Calculated properties

When the reaction Si3H8* → SiH3SiH2* + SiH3* on Ru/Si-terminated CsCl-type RuSi(110) precovered with 2.1 tmm per nm² (0.97 nm² cell, tmm: trimethylenemethane) is calculated with harmonic transition-state theory on RPBE//rev-vdW-DF2 (remark: a bond is so stretched that an adsorbate may be little more than its pieces; the barrier may be far too high, as the path may not begin at the reactant's lowest pose; the layer rearranges into a higher form than its reference, and a lower one may exist), the log10 of the backward rate constant in site⁻¹ s⁻¹ at 300 °C and unit coverages is -7.1.
When the HF-mediated cleavage of the Si(CH3)2-O Si-O bond in ring Si(CH3)2O(SiH2O)3 (low-k organosilicate cluster model), in water (associative attack at 1 molar etchant, with 3 more water molecules included explicitly) is calculated with ωB97M-V/SMD//B3LYP-D4 (remark: this method missed its lab check), the electronic energy change on forming the reactant complex from the isolated reactants is -29.7 kJ mol⁻¹, the ΔE_elec of TS1 (Si–F formation, 2 H transfers) vs. separated reactants is 30.3 kJ mol⁻¹, the electronic energy of the adduct intermediate relative to the separated reactants is 22.7 kJ mol⁻¹, the electronic energy change from the separated reactants to the second transition state, in which the Si–O bond is cleaved and 2 H transfers take place is 27.8 kJ mol⁻¹ and the product complex (PC) electronic energy relative to infinitely separated reactants is -40.0 kJ mol⁻¹.
We ran r²SCAN on an O atom (bonded to 4 Zn at 1.90 to 2.06 Å) in amorphous Ga-Zn mixed oxide with a molar Ga-to-Zn ratio of 1:5 (quenched sample no. 3, free of defects) (remark: such values missed their lab check; a learned potential made the glass) and found that its ¹⁷O QCC (C_Q) is 2.23 MHz and its asymmetry ηQ of the quadrupole coupling tensor is 0.55.
When a P atom (in C4H10O3P; bonded to 3 O and C) of reacted BuPO3H2 (split into C4H10O3P (on Ti) and H (on Ti)) on bare, unpassivated (100) TiN (surface coverage 0.56 nm⁻²) is calculated with r²SCAN on r²SCAN+rVV10 geometries (remark: other products may be lower), the ground-state Bader charge of P is 3.50 e.
When an O atom (bonded to 3 In and 1 Zn; 3.75 Å from the defect) at interstitial H (charge -1; as a hydroxyl; nearest metals Zn at 2.5 Å, In at 2.6 Å, In at 2.6 Å, Zn at 2.7 Å and In at 2.9 Å) in amorphous In-Zn oxide (In:Zn = 2:1) is calculated with HSE06 on r²SCAN geometries (remark: such values missed their lab check; a learned potential made the glass; it may ionize in a larger cell; metals trap two of the electrons, and in HSE06 such forms are almost never as stable as charge +1; includes a lasting rearrangement of the glass), the ¹⁷O QCC (C_Q) is -1.87 MHz.
We ran r²SCAN on an In atom (with a share of the trapped electrons; neighbours O at 2.07, 2.21, 2.34 and 2.47 Å; nearest metal In at 2.72 Å; 2.84 Å from the defect) at interstitial H (charge -1; as a hydroxyl; nearest metals Ga at 2.3 Å, Zn at 2.6 Å, Ga at 2.6 Å, In at 2.8 Å and In at 2.8 Å) in amorphous In-Ga-Zn oxide (In:Ga:Zn = 2:1:3) (remark: a learned potential made the glass; metals trap two of the electrons, and in HSE06 such forms are almost never as stable as charge +1; includes a lasting rearrangement of the glass) and found that its sphere-projected s population difference for the same atom (defective minus defect-free) is 0.13.
We ran r²SCAN ΔSCF on r²SCAN+rVV10 geometries on an I atom (bonded to Ti, and to Hf of the surface) of intact adsorbed TiI4 on a-HfO2 (6.7 OH/nm²) (surface coverage 0.84 nm⁻²) (remark: its lab check passed, but had no case like this; one small patch, and a learned potential made the glass) and found that its I 3d5/2 BE (vs. E_vac of the adsorbate-free surface, one-point calibration to experiment) is 623.44 eV.
We ran RPBE//rev-vdW-DF2 on atomic F on IrSi(011), Si termination, axis convention b < a < c, precovered by 5.1 Cl per nm² (slab cell with a surface area of 1.57 nm²) (remark: the same calculation in rev-vdW-DF2 missed its lab check on clean surfaces) and found that its adsorption energy (negative values indicate binding) is -3.95 eV and its adsorption energy penalty vs. the clean surface (positive = weaker binding) is 1.15 eV.
When a Ga atom (bonded to 4 O at 1.84 to 1.95 Å) in In-Ga-Zn oxide (amorphous, 1:1:2 metal atomic ratio) (quenched sample no. 8, free of defects) is calculated with r²SCAN (remark: such values missed their lab check; a learned potential made the glass), the ⁷¹Ga quadrupole coupling constant (C_Q) is -20.7 MHz and the asymmetry ηQ of the quadrupole coupling tensor is 0.37.
We ran G0W0@ωB97X-D3(BJ)//ωB97X-D3(BJ) on gaseous MnO2Cl (name: chlorodioxomanganese) (remark: not checked against measurements; a ground state's spin is unsure) and found that its negative of the energy of occupied level 1 relative to vacuum, counted from the highest, degenerate levels grouped is 11.3 eV, its negative of the energy of occupied level 2 relative to vacuum, counted from the highest, degenerate levels grouped is 12.1 eV, its negative of the energy of occupied level 3 relative to vacuum, counted from the highest, degenerate levels grouped is 12.1 eV, its negative of the energy of occupied level 4 relative to vacuum, counted from the highest, degenerate levels grouped is 12.3 eV, its negative of the energy of occupied level 5 relative to vacuum, counted from the highest, degenerate levels grouped is 12.5 eV and its negative of the energy of occupied level 6 relative to vacuum, counted from the highest, degenerate levels grouped is 12.9 eV.
When one impact of a neutral 25 eV Ar atom on β-Si3N4(0001) with a density of 6.0 nm⁻² F and 6.0 nm⁻² NH (incident along the surface normal, on a trajectory passing 0.15 Å from the H atom 0.7 Å above the top and 0.52 Å from the N atom 0.2 Å below the top, substrate at 0 K) is calculated with r²SCAN molecular dynamics (remark: the slab is thin for this impact; one trajectory, not a mean), the final KE of the retained atoms (t = 266 fs) is 4.88 eV, the increase in potential energy at the end of the 266 fs run is 6.68 eV and the dissipated energy E_diss from damping that mimics the surrounding solid (end of run, 266 fs) is 11.33 eV.
When an O atom (neighbours Ga at 1.87 Å (which has 4 O), Zn at 1.93 Å (4 O), In at 2.23 Å (6 O); 1.43 Å from the defect) at an O vacancy (charge +2; the missing O was bonded to 2 Ga and 1 Zn; nearest metals Zn at 2.0 Å, Ga at 2.3 Å, Ga at 2.6 Å, In at 3.0 Å and Ga at 3.7 Å) in In-Ga-Zn oxide (amorphous, 1:4:1 metal atomic ratio) is calculated with LAK ΔSCF on r²SCAN geometries (remark: not checked against measurements; a learned potential made the glass; includes a lasting rearrangement of the glass; without the cell's charged background, about 0.2 eV higher per unit of positive charge), the XPS chemical shift ΔEb of the O 1s level relative to its mean in the defect-free film is -0.21 eV.
When an O atom (bonded to 1 Ga and 3 Zn; 3.69 Å from the defect) at an O vacancy holding one H (charge +1; as H on metal; the missing O was bonded to 1 Ga and 2 Zn; nearest metals Ga at 1.7 Å, Zn at 1.9 Å, Zn at 3.3 Å, Zn at 3.3 Å and Ga at 3.3 Å) in amorphous Ga-Zn oxide (Ga:Zn = 1:2) is calculated with r²SCAN (remark: such values missed their lab check; a learned potential made the glass), the ¹⁷O QCC (C_Q) is 2.25 MHz and the asymmetry ηQ of the quadrupole coupling tensor is 0.81.
We ran LAK on r²SCAN geometries on an O atom (bonded to 1 In and 3 Zn; 3.93 Å from the defect) at an O vacancy (charge +2; the missing O was bonded to 4 Zn; nearest metals Zn at 1.9 Å, Zn at 2.1 Å, Zn at 2.4 Å, Zn at 2.9 Å and Zn at 2.9 Å) in amorphous In-Zn mixed oxide with a molar In-to-Zn ratio of 1:3 (remark: such values missed their lab check; a learned potential made the glass) and found that its ¹⁷O QCC (C_Q) is -1.36 MHz.
When the etch step *TaOF + *F → TaOF2(g) (the Ta is an adatom, and takes F from the terrace) on Ta(110) with a terrace F coverage of 0.8 nm⁻² (1.23 nm² slab cell) is calculated with RPBE//r²SCAN+rVV10 (remark: not checked against measurements; its electronic state is in doubt; the open-shell product is less sure), the ΔE_rxn (to separated products) is 3.34 eV.
When a vacuum-separated Hf0.5Zr0.5O2 (100) slab containing 6 cation planes and constructed from the antipolar orthorhombic structure (space group Pbca) (indexed with a = 10.0 Å, b = 5.2 Å, c = 5.1 Å, alternating Hf/Zr layers, coverage of 2 NH3 per 27 Å² surface cell on each side) is calculated with one-shot HSE06 on r²SCAN+rVV10 orbitals and geometries (remark: not checked against measurements; sensitive to the arrangement of H; the k-mesh can miss a band edge), the electron affinity from the bulk CBM, averaged over both surfaces is -0.32 eV.